crystal  system  method  remark  Hf 4f7/2 CLS relative to the substrate component [eV]
amorphous HfO2 surface at a coverage of 6.7 F atoms per nm²  surface Hf atom (bonded to 4 O and 2 F, and to O of the adsorbate; 3.3 Å below the adsorbate-free surface's top heavy atom) beside intact adsorbed hexafluoroacetylacetone (enol), coverage 0.84 per nm²  PBEsol ΔSCF on r²SCAN+rVV10 geometries  its lab check passed, but had no case like this; one small patch, and a learned potential made the glass; the surface is metastable, as it has a lower form; a bond of the surface opens; less sure for a transition metal in a compound  0.85